First-principles data

Within DFT-r2SCAN, a (11-20) slab of Fe7Co2 in P-3m1 is found to have a surface energy per unit area of 2.60 J/m2. Within DFT-r2SCAN, the (101) surface of Sc3IrSi3 in Pnma is found to have a surface energy per unit area of 1.59 J/m2. A (11-23) slab of ZnGa4As4S in R3m was studied in DFT-r2SCAN (remark: may be polar), where its surface energy per unit area equals 0.84 J/m2. A (131) slab of SrAg4Ge2 in Cmmm was studied in DFT-r2SCAN, where its surface energy per unit area equals 0.77 J/m2. A (20-21) slab of SmPdIn in P-62m was studied in DFT-r2SCAN, where its surface energy per unit area equals 1.14 J/m2. A (100) slab of AuCd-type MoPt was studied in DFT-r2SCAN, where its surface energy per unit area equals 2.50 J/m2. Within r2SCAN+rVV10, a (001) slab of Na2Bi4O7 in P-1 is found to have a surface energy per unit area of 0.17 J/m2. A (331) slab of Heusler Ni2MnSi was studied in DFT-r2SCAN, where its surface energy per unit area equals 1.75 J/m2. Within DFT-r2SCAN, the (01-12) surface of Ag6Au7 in R-3m is found to have a surface energy per unit area of 0.87 J/m2. Within DFT-PBEsol, a (103) slab of CaNi2Ge2 in I4/mmm (no spin) is found to have a surface energy per unit area of 1.12 J/m2. Within DFT-r2SCAN, a (001) slab of Nb4MoMn in P4/mmm (no spin) is found to have a surface energy per unit area of 2.85 J/m2. A (0001) slab of CaLaZn10 in P6/mmm was studied in DFT-r2SCAN, where its surface energy per unit area equals 1.19 J/m2. A (100) slab of TiSn2O4 in P42/mbc was studied in r2SCAN+rVV10, where its surface energy per unit area equals 0.48 J/m2. A (001) slab of Zr2Ge in I4/mcm was studied in DFT-PBEsol, where its surface energy per unit area equals 2.11 J/m2. Within DFT-r2SCAN, a (11-20) slab of CaZn5 in P6/mmm is found to have a surface energy per unit area of 1.10 J/m2. A (150) slab of Hf2ZnC in Cmcm was studied in DFT-r2SCAN, where its surface energy per unit area equals 1.89 J/m2. Within DFT-r2SCAN, the (101) surface of NbMo3 in Immm is found to have a surface energy per unit area of 3.32 J/m2. Within DFT-r2SCAN, a (11-22) slab of Ta3Cr8Al in P3m1 (no spin) is found to have a surface energy per unit area of 3.30 J/m2. A (10-11) slab of KScS2 in R-3m was studied in r2SCAN+rVV10, where its surface energy per unit area equals 0.68 J/m2. Within DFT-r2SCAN, the (201) surface of Y3Hf2N4 in C2/m is found to have a surface energy per unit area of 1.59 J/m2. The (100) surface of Ca4Au5Ge3 in Cm was studied in DFT-r2SCAN, where its surface energy per unit area equals 0.78 J/m2. A (01-12) slab of Mg6Sn2Ge in P-3m1 was studied in DFT-r2SCAN, where its surface energy per unit area equals 0.63 J/m2. A (0001) slab of TlTiSbO6 in P312 was studied in r2SCAN+U+rVV10, where its surface energy per unit area equals 1.08 J/m2. A (0001) slab of Pr6OsO12 in R-3 was studied in DFT-r2SCAN, where its surface energy per unit area equals 0.76 J/m2.